Simulation summary

Compound  Symmetry  System  measured  Theory  Result
monoclinic Be(ClO<sub>2</sub>)<sub>2</sub>  C2  -  -  r2SCAN  ρ 2.17 g/cm³; energy above the convex hull of competing phases 363 meV/atom; E<sub>coh</sub> 3.07 eV/atom
hexagonal NaNb<sub>3</sub>B<sub>8</sub>  P6/mmm  -  -  r2SCAN  ρ 5.77 g/cm³; E<sub>coh</sub> 6.38 eV/atom; density of states at the Fermi level 0.17 per eV per atom
monoclinic FeGeS  P2<sub>1</sub>/c  -  -  r2SCAN  ρ 6.35 g/cm³; energy above the convex hull of competing phases 185 meV/atom; E<sub>coh</sub> 4.01 eV/atom
cubic SrWO<sub>3</sub>  -  -  -  r2SCAN  ρ 8.36 g/cm³; energy above the convex hull of competing phases 167 meV/atom; E<sub>coh</sub> 6.23 eV/atom; density of states at the Fermi level 0.25 per eV per atom
rhombohedral ZnInAsTe  R3m  -  -  r2SCAN+rVV10  ρ 5.64 g/cm³; E<sub>coh</sub> 2.91 eV/atom
tetragonal Na<sub>2</sub>SnBi  P4/mmm  -  -  r2SCAN+rVV10  ρ 5.82 g/cm³; energy above the convex hull of competing phases 56 meV/atom; E<sub>coh</sub> 2.36 eV/atom; density of states at the Fermi level 0.37 per eV per atom
NaLaGeI6  P312  -  -  r2SCAN+rVV10  ρ 4.59 g/cm³; energy above the convex hull of competing phases 29 meV/atom; E<sub>coh</sub> 3.18 eV/atom
tetragonal Ga<sub>2</sub>Se<sub>5</sub>  I4/m  -  -  r2SCAN+D4  ρ 5.17 g/cm³; energy above the convex hull of competing phases 43 meV/atom
trigonal SrLaPt<sub>2</sub>Sb<sub>2</sub>  P-3m1  spin-restricted  -  r2SCAN  ρ 8.99 g/cm³; E<sub>coh</sub> 4.92 eV/atom; density of states at the Fermi level 0.232 per eV per atom
orthorhombic LiCuWSe<sub>4</sub>  I222  -  -  r2SCAN+D4  ρ 5.26 g/cm³; energy above the convex hull of competing phases 59 meV/atom
tetragonal CsCo<sub>2</sub>P<sub>2</sub>  I4/mmm  -  -  r2SCAN  ρ 5.24 g/cm³; energy above the convex hull of competing phases -71 meV/atom; E<sub>coh</sub> 3.95 eV/atom; density of states at the Fermi level 0.38 per eV per atom
tetragonal GaGe<sub>3</sub>Si<sub>6</sub>  I-4m2  spin-restricted  -  r2SCAN  ρ 3.58 g/cm³; E<sub>coh</sub> 4.21 eV/atom; density of states at the Fermi level 0.11 per eV per atom
cubic Laves phase NaPt<sub>2</sub>  -  -  -  PBE  ρ 12.61 g/cm³; energy above the convex hull of competing phases -221 meV/atom; E<sub>coh</sub> 4.41 eV/atom; density of states at the Fermi level 0.37 per eV per atom
cubic BiPdI  P2<sub>1</sub>3  -  -  r2SCAN  ρ 8.89 g/cm³; energy above the convex hull of competing phases 247 meV/atom; E<sub>coh</sub> 2.69 eV/atom; density of states at the Fermi level 0.59 per eV per atom
tetragonal LiRuAs  P4/nmm  -  -  r2SCAN  ρ 6.17 g/cm³; energy above the convex hull of competing phases -70 meV/atom; E<sub>coh</sub> 4.17 eV/atom; density of states at the Fermi level 0.31 per eV per atom
AcNiSi3  I4mm  -  -  PBEsol  ρ 7.03 g/cm³; density of states at the Fermi level 0.23 per eV per atom
orthorhombic Ag<sub>2</sub>InS<sub>2</sub>I  Pnma  -  -  r2SCAN+rVV10  ρ 5.58 g/cm³; energy above the convex hull of competing phases 14 meV/atom; E<sub>coh</sub> 3.21 eV/atom
LiLuMgN2  P2/m  -  -  r2SCAN  ρ 6.75 g/cm³; energy above the convex hull of competing phases 70 meV/atom; E<sub>coh</sub> 4.66 eV/atom
hexagonal SrCu  P6<sub>3</sub>/mmc  -  -  r2SCAN  ρ 4.02 g/cm³; energy above the convex hull of competing phases -29 meV/atom; E<sub>coh</sub> 2.92 eV/atom; density of states at the Fermi level 0.51 per eV per atom
cubic Na<sub>16</sub>PdO<sub>7</sub>  Fm-3m  -  -  r2SCAN  ρ 2.68 g/cm³; energy above the convex hull of competing phases 85 meV/atom; E<sub>coh</sub> 2.83 eV/atom
orthorhombic GaHTe  Cmc2<sub>1</sub>  -  -  r2SCAN+D4  ρ 4.96 g/cm³; energy above the convex hull of competing phases 67 meV/atom
hexagonal PrScCl<sub>6</sub>  P-6  -  -  r2SCAN+rVV10  ρ 3.46 g/cm³; energy above the convex hull of competing phases 127 meV/atom
cubic IrAsSe  P2<sub>1</sub>3  -  IrAsSe (pyrite type, Pa-3): density = 10.97 g/cm³ (298 K, X-ray density)  r2SCAN+rVV10  ρ 10.89 g/cm³; energy above the convex hull of competing phases 8 meV/atom; E<sub>coh</sub> 5.07 eV/atom
tetragonal CrS<sub>2</sub>  P4<sub>2</sub>/mnm  -  -  r2SCAN+rVV10  ρ 3.65 g/cm³; energy above the convex hull of competing phases 194 meV/atom; E<sub>coh</sub> 3.99 eV/atom; density of states at the Fermi level 0.22 per eV per atom
tetragonal SrRh<sub>2</sub>As<sub>2</sub>  I4/mmm  -  -  r2SCAN  ρ 7.39 g/cm³; energy above the convex hull of competing phases -25 meV/atom; E<sub>coh</sub> 4.57 eV/atom; density of states at the Fermi level 0.63 per eV per atom
KBe4As3  P4/mmm  -  -  r2SCAN  ρ 3.58 g/cm³; E<sub>coh</sub> 3.44 eV/atom
vacancy-ordered double perovskite Rb<sub>2</sub>PtI<sub>6</sub>  -  -  -  r2SCAN+rVV10  ρ 5.36 g/cm³; energy above the convex hull of competing phases -56 meV/atom; E<sub>coh</sub> 2.74 eV/atom
hexagonal Ni<sub>3</sub>Sn  P6<sub>3</sub>/mmc  -  -  PBEsol  ρ 9.86 g/cm³; density of states at the Fermi level 0.52 per eV per atom
tetragonal YB<sub>2</sub>C<sub>2</sub>  P4/mbm  -  -  r2SCAN  ρ 4.39 g/cm³; energy above the convex hull of competing phases -48 meV/atom; E<sub>coh</sub> 6.88 eV/atom; density of states at the Fermi level 0.18 per eV per atom
wolframite InTaO<sub>4</sub>  -  -  -  r2SCAN  ρ 8.23 g/cm³; energy above the convex hull of competing phases -58 meV/atom; E<sub>coh</sub> 6.25 eV/atom
π-SmBO<sub>3</sub>  C2/c  -  -  r2SCAN  ρ 5.99 g/cm³; energy above the convex hull of competing phases -78 meV/atom
Pt3In4  P4/mmm  -  -  r2SCAN  ρ 12.69 g/cm³; energy above the convex hull of competing phases 123 meV/atom; E<sub>coh</sub> 4.30 eV/atom; density of states at the Fermi level 0.36 per eV per atom